| Formula | Space group | System | Theory | Remark | Result |
|---|---|---|---|---|---|
| RhPt | R-3m | +2.4% shear strain between [1-100] and [11-20] | DFT-PBE | without LO-TO splitting | maximum zone-center phonon frequency (no LO-TO splitting) 219 cm⁻¹ |
| Al$_{2}$Mg | Fd-3m, no. 227 | +0.75% equibiaxial strain in (001) | MEAM (force field) | - | mean atomic volume 19.1 Å³/atom |